Calculated properties

According to LAK ΔSCF on r2SCAN geometries, a Ga atom (neighbours O at 1.79, 1.84 and 1.85 Å; H at 1.60 Å; nearest metal Ga at 2.98 Å; 1.6 Å from the defect) at an O vacancy holding one H (charge +1; as H on metal; the missing O was bonded to 2 In and 1 Ga; nearest metals Ga at 1.7 Å, In at 2.1 Å, In at 2.8 Å, Ga at 3.1 Å and Ga at 3.2 Å) in amorphous ternary oxide containing indium and gallium in a mole ratio of 1 to 1 (remark: not checked against measurements; a learned potential made the glass; without the cell's charged background, about 0.2 eV higher per unit of positive charge) has a Ga 2p core-level binding energy shift relative to the Ga average in the defect-free film of 0.27 eV. At the ωB97M-V//ωB97X-D3(BJ) level, gaseous Ta(NEt2)3 (name: tris(diethylamido)tantalum) shows a relative electronic energy of the triplet (singlet = 0) of 0.31 eV. At the PBEsol level, the band of the Ge-H stretch of GeH bonded to Ge and two Si (one mode per cell) at the reacting site after the step GeH4(g) → GeH3* + H* (at the two atoms of one dimer (bare Ge and bare Ge)) on Si(001)-(2×1) slab with the remaining surface sites passivated by hydrogen (cell covering 2.4 square nanometres) (remark: the product may have lower forms) shows a bond length averaged over the stretching bonds of 1.547 Å. According to r2SCAN+rVV10, (La, Ta)-codoped t-ZrO₂ (P42/nmc) with dopants on 3.12% and 3.12% of cation sites, respectively (zero stress, one Zr₃₀LaTaO₆₄ special quasirandom structure (SQS)) has an average volume per cation of 33.94 Å3.